Within PBE0-D3(BJ), the gas-phase reaction GeCl3(NH2) → GeCl3 + NH2 is found to have a Ge-N distance to the leaving ligand in the reactant of 1.799 Å, a total Wiberg-Mayer bond order to the leaving ligand of 0.92, a relaxed force constant of the bond that breaks of 350 N/m, a Bader charge on the leaving ligand in the reactant of -0.45 e and an electronic dissociation energy to unrelaxed fragments of 355 kJ/mol.
the gas-phase dissociative ionization e⁻ + Al(NEtMe)3 → Al(NEtMe)2⁺ + NEtMe + 2 e⁻ was studied in r2SCAN-D4//ωB97X-D3(BJ) (remark: not checked against measurements), where its thermochemical threshold energy at 0 K equals 9.31 eV.
Within r2SCAN+rVV10, polar o-HfO$_2$ with 6.25% of the cations replaced by Si ((111) thin film, in-plane biaxial strain +2%, one Hf$_{30}$Si$_2$O$_{64}$ quasirandom supercell, homogeneous ferroelectric switching along the polar/spacer layer-exchange path) (remark: the polar phase is strongly distorted) is found to have a mean travel of the anions relative to the cations of 0.333 Å and an effective charge of an anion over its travel of -1.88 e.
Within HSE06-D3//r2SCAN+rVV10, HCl on the fully Si–OH terminated Si(111) surface (not dissociated, surface concentration 0.87E14 cm-2) (remark: not checked against measurements; partly dissociated, with a bond stretched by over 18%; an idealized termination) is found to have an adsorption energy (negative if bound) of -0.54 eV.
Within rev-vdW-DF2, hydrogen loss from adsorbed CH$_3$CH (CH$_3$CH* → CH$_2$CH* + H*) on the Ni/Si-terminated NiSi(010) slab with bulk axes b < a < c (remark: the barrier may be too low, as DFT didn't follow the whole path) is found to have a C-H distance in the transition state (breaking bond) of 1.82 Å, a magnitude of the transition state's imaginary frequency (rigid slab) of 230 cm-1, a net Bader charge on the adsorbate in the transition state of -1.41 e and a zero-point correction to the forward barrier of -0.15 eV.
An O atom (bonded to 1 In, 1 Ga and 2 Zn; 3.42 Å from the defect) at an O vacancy holding one H (charge -1; as H on metal; the missing O was bonded to 1 Ga and 2 Zn; nearest metals Zn at 1.6 Å, Ga at 1.7 Å, Zn at 2.1 Å, Zn at 2.8 Å and Zn at 3.7 Å) in low-density a-InGaZnO$_4$ (ρ = 5.24 g/cm³) was studied in DFT (r2SCAN) (remark: not checked against measurements; a learned potential made the glass; it may ionize in a larger cell; metals trap two of the electrons, and in HSE06 such forms are almost never as stable as charge +1; without the cell's charged background, about 0.2 eV higher per unit of positive charge; with the core hole its sign may differ), where its initial-state O 1s binding-energy shift (relative to its element's mean in the defect-free film) equals 0.10 eV and its initial-state O 1s binding-energy shift (relative to the same atom without the defect) equals -0.17 eV.
An ordered monolayer of the phosphonic acid C11H23O3P (R-PO(OH)2 → RPO3H* + ½ H2, R = undec-10-enyl) on bare Cu(111) was studied in rev-vdW-DF2 (remark: this kind of calculation missed its lab check), where its packing density with the lowest energy per molecule (out of 3.64, 4.55 and 5.21) equals 4.55 molecules/nm².
Within LDA on r2SCAN+rVV10 geometries, the 180° DW on (010) in o-ZrO$_2$ (Pca21) (with the tetragonal pattern reversed and the polar layers in register, which is locally Pbca, strained across the polar axis by 0% along a and -3% along b) (remark: not checked against measurements) is found to have a wall energy of -64 mJ/m² and a barrier for the whole wall to move one step (with oxygen crossing the cation plane) of 149.0 mJ/m².
single Ga atom on free-standing ML h-BN with an B-rich 5-7 tilt grain boundary (B-B bonds, misorientation 21.8°) (deposited from above, final relaxed position, 96 atoms in the periodic sheet) was studied in HSE06+rVV10 on r2SCAN+rVV10 geometries (remark: the cell has a second, opposite boundary), where its highest filled level relative to the vacuum (on the atom's side) equals -3.96 eV and its lowest empty level relative to the vacuum (on the atom's side) equals -2.54 eV.
a cubic GaN (110) slab model (rock salt, Fm-3m, 10 cation layers, no substrate) (uncovered surfaces) was studied in r2SCAN on r2SCAN+rVV10 geometries (remark: not checked against measurements), where its energy of the crystal that it was cut from relative to the bulk wurtzite (P63mc) phase equals 929.5 meV per cation.
the gas-phase reaction Zr(OEt)4 + NH3 → Zr(NH2)(OEt)3 + EtOH was studied in transition-state theory on CCSD(T)//PBE0-D3(BJ) (remark: not checked against measurements; the saddle lies below the separated products; the barrier from the reactants' complex may be much higher), where its log10 of the rate per molecule in s⁻¹ under 100 Pa of the co-reactant (200 °C) equals -2.3, its log10 of the rate per molecule in s⁻¹ under 100 Pa of the co-reactant (300 °C) equals -1.5 and its log10 of the rate per molecule in s⁻¹ under 100 Pa of the co-reactant (400 °C) equals -0.9.
An unsupported (111) film with a thickness of 0.94 nm, made of Al$_3$Sc (space group Pm$\bar{3}$m, cubic) (number of atomic layers N = 4) was studied in DFT (r2SCAN) (remark: this method missed its lab check on elements' work functions), where its work function equals 4.36 eV.
Within DFT (r2SCAN), interstitial H in amorphous In-Ga-Zn oxide (In:Ga:Zn = 1:3:2) (charge -1, with H bonded to Zn at 1.67 Å, In at 1.81 Å, and 2.48 Å from the nearest O) (remark: a learned potential made the glass; this method's wavenumbers just missed their lab check) is found to have a highest harmonic wavenumber of H of 1633 cm-1 and a Bader charge of H of -0.39 e.
Within rev-vdW-DF2, the Ru(CH$_3$C(CH)C(CH$_2$)CH$_3$)(CO)$_3$ surface species on the (0001) facet of Ru (remark: this method missed its lab check) is found to have a formation energy (against Ru(s), CH4(g), H2O(g) and H2(g)) of 7.72 eV.
the gas-phase dissociative ionization e⁻ + SiH3(iPr) → SiH2(iPr) + H⁺ + 2 e⁻ was studied in B2GP-PLYP-D3(BJ)//ωB97X-D3(BJ) (remark: not checked against measurements), where its thermochemical threshold energy at 0 K equals 17.42 eV.
Ge–H bond oxidation in Ge(GeH$_3$)F$_2$-H (Ge cluster model) by aqueous HO$_2$⁻ (extra explicit H2O: 3, etchant: 1 mol/L, reaction type: multistep oxidation) was studied in r2SCAN-D4/SMD//B3LYP-D4 (remark: this method missed its lab check; ωB97M-V's barriers for Ge and SiGe are far above those from measured etch rates), where its Gibbs energy barrier at 25 °C (largest rise from the reactants or any minimum reached first, even off the path) equals 73.4 kJ/mol and its log10 of the Eyring rate per bond in s⁻¹ (25 °C, 1 mol/L of etchant) equals -0.1.